r2SCAN meta-GGA run on MnFeCo2 in Fm-3m, No. 225 finished: −ΔE_rxn for F2 uptake = 8.44 eV per molecule, first-step F2 uptake by mass = 8.3 %
r2SCAN meta-GGA run on kappa-Hf9Re4Co finished: −ΔE_rxn for F2 uptake = 10.06 eV per molecule, first-step F2 uptake by mass = 17.3 %